First-principles data

We ran PBE0-D3(BJ) on the gas-phase reaction Zr(NMe2)3(hmds) → Zr(NMe2)3 + hmds (hmds: bis(trimethylsilyl)amido) (remark: not checked against measurements) and found that its bond dissociation enthalpy at 298 K is 448.1 kJ/mol and its entropy of reaction at 298 K and 1 bar is 224 J/(mol K).
We ran DD-PBE0 + transition-state theory with r²SCAN prefactors on interstitial H in amorphous Ga-Zn-O with an Ga/Zn atomic ratio of 1/2 (156-atom model no. 6) (remark: a learned potential made the glass; the activation energy is too high, to judge by measurements; a lower path may be missing) and found that its lg(D / cm² s⁻¹) at 100 °C, Fermi level at E<sub>C</sub>, with trapping at charge -1 is -27.3, its lg(D / cm² s⁻¹) at 200 °C, Fermi level at E<sub>C</sub>, with trapping at charge -1 is -21.7, its lg(D / cm² s⁻¹) at 300 °C, Fermi level at E<sub>C</sub>, with trapping at charge -1 is -18.0 and its lg(D / cm² s⁻¹) at 400 °C, Fermi level at E<sub>C</sub>, with trapping at charge -1 is -15.3.
We ran rev-vdW-DF2 on the reaction Al(C2H5)2(EtCp)* → Al(C2H5)(EtCp)* + C2H5* on Al/Ir-terminated IrAl(110) and found that its length of the breaking Al-C bond in the transition state is 3.53 angstrom, its transition-state imaginary-mode wavenumber with immobile slab atoms, sign dropped is 45 cm⁻¹, its net atomic Bader charges summed over the adsorbate in the transition state is -0.08 e and its ΔE<sub>ZPE</sub>‡ for the forward reaction is -0.08 eV.
We ran rev-vdW-DF2 on PH<sub>2</sub> adsorbed on the Rh (211) facet (remark: some starts fell apart, so it may be short-lived) and found that its shortest interfacial P–Rh bond, adsorbate P to surface Rh is 2.26 angstrom and its P–H bond length in the adsorbate is 1.42 angstrom.